DFT results

[hybrid DFT (HSE06)] wurtzite GaN (P63mc), In on Ga's site next to a vacancy of N, charge +2, spin 1/2, about Cs symmetry, nucleus: Ga with 4 N at 1.94 to 1.95 Å, 3.29 Å from the atom with the most spin, mean of 2 alike (remark: rough, as it's sensitive to the k-mesh; the isotropic part lacks core polarization): ⁶⁹Ga A-tensor eigenvalue of least magnitude = 14.9 MHz, gallium-69 hyperfine parameter along the principal axis of second-strongest coupling = 15.4 MHz, principal value of A(⁶⁹Ga) with the greatest magnitude = 20.2 MHz
[hybrid DFT (HSE06)] monoclinic Ga2O3, Ti_Ga-Zn_Ga associate, charge +1, spin 1/2, on the Ga site with 4 O at a mean 1.84 Å and the Ga site with 6 O at a mean 2.00 Å, about C1 symmetry, nucleus: Ga with 6 O at 1.93 to 2.07 Å, 2.04 Å from the atom with the most spin (remark: the isotropic part lacks core polarization): ⁶⁹Ga A-tensor eigenvalue of least magnitude = -46.8 MHz, gallium-69 hyperfine parameter along the principal axis of second-strongest coupling = -47.0 MHz, principal value of A(⁶⁹Ga) with the greatest magnitude = -47.4 MHz
[hybrid DFT (HSE06)] zinc-blende GaAs (F-43m), Ir on Ga's site, charge 0, spin 1, about Cs symmetry, nucleus: Ga with 4 As at 2.45 Å, 4.05 Å from the atom with the most spin, mean of 2 alike (remark: the ground state is unsure; the isotropic part lacks core polarization): ⁶⁹Ga A-tensor eigenvalue of least magnitude = 41.8 MHz, gallium-69 hyperfine parameter along the principal axis of second-strongest coupling = 42.9 MHz, principal value of A(⁶⁹Ga) with the greatest magnitude = 52.8 MHz